Simulation summary

As2 Ga1 In2 Sb1 (11-20) in P3m1, 6.5 Å thick; DFT (PBEsol); conduction band minimum below the vacuum level: 4.60 eV